crystal & symmetry & method & remark & alloy formation enthalpy from the P63/mmc parent compounds InGaO3 and AlGaO3 [meV/atom] \\
\hline
Al3InGa4O12 & P-3m1, No. 164 & PBE & doubtful: the cell and its end members may not have kept one structure & 25.85 \\